Calculations on OsAlCoO6 (P-31c, no. 163) with r2SCAN+U yield a magnetisation of 0.26 T and a spin polarisation at Fermi level of -100 %.
With r2SCAN meta-GGA, we obtain for MgPd3 (P63/mmc) a magnetisation of 0.030 T and a spin polarisation at Fermi level of -13 %.
With r2SCAN meta-GGA, we obtain for Ir2CeB2 (Fddd, no. 70) a magnetisation of 0.17 T and a spin polarisation at Fermi level of 29 %.
Calculations on Ni7Co4Fe (P-1, no. 2) with r2SCAN meta-GGA yield a magnetisation of 1.39 T and a spin polarisation at Fermi level of -66 %.